formula & symmetry & system & functional & bulk modulus [GPa] & measured \\
\hline
rock salt titanium nitride & - & - & SevenNet-l3i5 (machine-learned potential) & 290 & bulk modulus 288 GPa (rock salt (B1)) \\
LiHg$_5$O$_3$F$_5$ & R3m, #160 & - & SevenNet-0 (machine-learned potential) & 50 & - \\
LiPtCd2 & Fm-3m & on the lattice of LiPtIn2 & PET-OMAD-S (machine-learned potential) & 80 & - \\
copper (Cu) & Fm-3m, #225 & - & PBEsol & 164 & bulk modulus 140 GPa (fcc) \\
Ta$_6$AlSiC$_4$ & P-6m2, #187 & - & MACE-MPA-0 (machine-learned potential) & 265 & - \\
CoRu intermetallic & P4/mmm, #123 & - & PET-OMat-S (machine-learned potential) & 229 & - \\
Ga$_7$N$_2$P$_3$As$_2$ & Cm, #8 & - & SevenNet-0 (machine-learned potential) & 67 & - \\
magnesium gallium phosphide (MgGa$_5$P$_4$) & R3m, #160 & - & SevenNet-0 (machine-learned potential) & 56 & - \\